Computed values

Task: estimate the r²SCAN ΔSCF on r²SCAN+rVV10 geometries result for a Si atom (bonded to 3 Cl and Si, and to O of the surface) of intact adsorbed Si2Cl6 on α-Al$_2$O$_3$ (0001) (hydroxylated, bridging OH: 15.3 nm⁻²) (areal coverage of 0.73 per square nanometer) (remark: not checked against measurements; partly dissociated, with a bond stretched by over 18%; a bond of the surface opens).
Answer: Si 2p3/2 CLS vs. the Si site with 3 Cl and one Si as bonded neighbors in gas-phase Si$_2$Cl$_6$ -2.95 eV, initial-state Si 2p3/2 CLS vs. Si with 3 Cl and one Si as nearest neighbors in Si$_2$Cl$_6$ vapor -2.04 eV and final-state contribution to the Si 2p3/2 core-level shift relative to Si bonded to 3 Cl and Si in gas-phase Si$_2$Cl$_6$ -0.91 eV

Task: estimate the HSE06 ΔSCF on r²SCAN+rVV10 geometries result for a W atom (in C6O6W; bonded to 6 C) of reacted W(CO)6 (inserted into a surface Si-N bond) on amorphous Si3N4 with 4.3 NH2 and 4.3 NH per nm² (coverage 0.86 per nm²) (remark: its lab check passed, but had no case like this; one small patch, and a learned potential made the glass; the surface is metastable, as it has a lower form; its calibration, in a metal, may not carry over; other products may be lower; less sure for a transition metal in a compound).
Answer: W 4f7/2 BE (vs. E$_{vac}$ of the adsorbate-free surface, one-point calibration to experiment) 35.01 eV

Q: What does hybrid DFT (HSE06) give for an adatom of Y on free-standing monolayer 2H-MoTe2 (remark: such sites, shapes and spins missed their lab check)?
A: The spin magnetic moment per supercell, charge state +2 is 1 Bohr magnetons, the d(Y–Te) to the nearest neighbour at q = +2 is 2.89 Å, the vertical height of Y above the outermost atomic layer of the monolayer, charge state +2 is 1.98 Å, the Bader charge on Y (q = +2) is 1.49 e, the spin magnetic moment per supercell, charge state +1 is 2 Bohr magnetons and the d(Y–Te) to the nearest neighbour at q = +1 is 2.88 Å.

Q: What does HSE06 ΔSCF on r²SCAN+rVV10 geometries give for an F atom (bonded to B; one of 2 alike) of intact adsorbed BF3 on amorphous InGaZnO$_4$ with 6.9 OH groups/nm² (areal coverage of 0.86 per square nanometer) (remark: its lab check passed, but had no case like this; one small patch, and a learned potential made the glass; the surface is metastable, as it has a lower form; partly dissociated, with a bond stretched by over 18%; a bond of the surface opens)?
A: The F 1s BE (vs. E$_{vac}$ of the adsorbate-free surface, one-point calibration to experiment) is 690.78 eV.

Task: estimate the DD-PBE0 result for an interstitial O$_2$ molecule in amorphous In-Ga-Zn oxide (In:Ga:Zn = 1:1:2) (at a site beside a void where it rests at charge 0 as a triplet O2 molecule, with O bonded to no metal, and O bonded to Zn at 2.36 Å, Zn at 2.44 Å) (remark: a learned potential made the glass; not checked against measurements, and a related check on crystals missed; one site in one model).
Answer: effective electron correlation energy (U) -0.09 eV

Task: estimate the RPBE + Boltzmann transport result for AlNb$_2$C MAX phase (remark: the same calculation in r2SCAN missed its lab check).
Answer: electrical resistivity due to phonon scattering at 673 K, current along a 33.9 μΩ cm, phonon-limited electrical resistivity along c at 673 K 148 μΩ cm and direction-averaged phonon-limited resistivity at 673 K 45.7 μΩ cm

Task: estimate the r²SCAN + T-matrix and Boltzmann transport result for a Si$_{In}$ center in bixbyite diindium trioxide (In position of site symmetry S$_6$, defect charge +1, defect density 1E20/cm³, 300 K, BTE-RTA, electron-phonon scattering not included) (remark: this method missed its lab check on dopants that give free carriers; the defect's scattering is probably a little low).
Answer: frequency below which phonons contribute 50% of κ$_L$ 1.5 THz and phonon MFP at 50% thermal conductivity accumulation 130 nm

Q: What does PBE0-D3(BJ)//ωB97X-D3(BJ) give for the gas-phase dissociative electron attachment e⁻ + SiCl3(NMe2) → SiCl3 + NMe2⁻ (remark: not checked against measurements)?
A: The minimum energy thermochemically required for the reaction at 0 K is 3.54 eV.

Task: estimate the HSE06 (relaxed in HSE06) result for substitutional N at the O site in a-InGaZnO with In:Ga:Zn = 4:1:1 (O site originally coordinated by three In atoms at 2.11, 2.11 and 2.11 Å) (remark: a learned potential made the glass; not checked against measurements, and a related check on crystals missed; one site in one model; may include the glass's own relaxation).
Answer: (+/0) charge transition level below the CBM 1.14 eV, (0/−) charge transition level below the CBM 0.72 eV, (+/−) charge transition level above the VBM 1.37 eV, (+/0) charge transition level above the VBM 1.16 eV and (0/−) charge transition level above the VBM 1.58 eV

Q: What does harmonic transition-state theory on optB88-vdW//rev-vdW-DF2 give for Al(CH$_3$CH(CH$_2$)CH$_3$)2I(ad) → Al(CH$_3$CH(CH$_2$)CH$_3$)2(ad) + I(ad) on Al$_3$Ti(110) (Al-terminated) (remark: the same calculation in rev-vdW-DF2 missed its lab check on barriers; no saddle, as the path falls straight to the products; further bonds break past the saddle)?
A: The log10 k$_{fwd}$ (s⁻¹) at 200 °C is 13.0, the log10 k$_{fwd}$ (s⁻¹) at 300 °C is 13.1, the log10 k$_{fwd}$ (s⁻¹) at 400 °C is 13.1, the log10(k$_{rev}$/s⁻¹) at 300 °C, per site at unit coverages is 10.6 and the log10 γ at 300 °C, γ = reaction probability per gas-surface collision is 0.0.

Q: What does ωB97M-V//ωB97X-D3(BJ) give for the CCl$_2$CCl + Cl channel of gas-phase C$_2$Cl$_4$ dissociation (parent molecule: tetrachloroethylene) (remark: not checked against measurements)?
A: The bond strength (BDE, 0 K) is 3.86 eV.

Task: estimate the LAK result for NiCaGeH in P4/nmm, no. 129 (r²SCAN geometry).
Answer: ballistic conductance per unit area across the (001) plane 0.0668 ×10¹⁵ S/m², ballistic conductance per unit area across the (100) plane 0.612 ×10¹⁵ S/m², ballistic conductance per unit area across the (110) plane 0.590 ×10¹⁵ S/m², ballistic conductance per unit area across the (101) plane 0.556 ×10¹⁵ S/m² and ballistic conductance per unit area across the (111) plane 0.562 ×10¹⁵ S/m²

Q: What does r²SCAN+rVV10 give for Hf$_{0.5}$Zr$_{0.5}$O$_2$ + 12.5 at.% Y + 12.5 at.% Ta (cation basis), orthorhombic Pbca, antipolar (0 GPa, Hf$_{12}$Zr$_{12}$Y$_4$Ta$_4$O$_{64}$ quasirandom supercell, single configuration)?
A: The effective coordination number of Ta is 6.7, the average first-shell bond length of Ta is 2.048 Å, the effective coordination number of O is 3.3 and the average first-shell bond length of O is 2.135 Å.

Task: estimate the DFT (LDA) result for polar orthorhombic (Pca21) HfO$_2$ with Y on 6.25% of the cation sites and Ta on 6.25% of the cation sites (0 GPa, Hf$_{28}$Y$_2$Ta$_2$O$_{64}$ quasirandom supercell, single configuration) (remark: not checked against measurements).
Answer: calculated bandgap (counting any defect levels) 3.73 eV

Task: estimate the r²SCAN+rVV10 result for the ligand transfer F* + SiCl3(CH3) → Cl* + SiFCl2(CH3), which hands Cl to the added Al atom (originally bonded to 5 F) on α-AlF3(01-12) with one added AlF3 unit (1.92 nm² cell) (remark: this method missed its lab check on barriers; a lower path may exist; the barrier may be largely the molecule's release from another site).
Answer: activation energy E$_a$, referenced to the adsorbed state 1.59 eV, energy of the TS referenced to the separated reactants 0.77 eV, reverse barrier from the adsorbed products 2.12 eV and overall barrier height with desorption, max(E$_j$ − E$_i$) for state j after state i 1.59 eV

Q: What does transition-state theory on r²SCAN+rVV10 give for a lone Rh adatom at a step of Mo(110) whose edge runs along a close-packed row (remark: this method missed its lab check on barriers; the slab's magnetism may be an artefact)?
A: The hop frequency per pathway on the terrace at 25 °C is 0.82 s⁻¹, the hop frequency per pathway on the terrace at 100 °C is 250 s⁻¹, the hop frequency per pathway on the terrace at 250 °C is 170000 s⁻¹ and the hop frequency per pathway on the terrace at 400 °C is 6.1e+06 s⁻¹.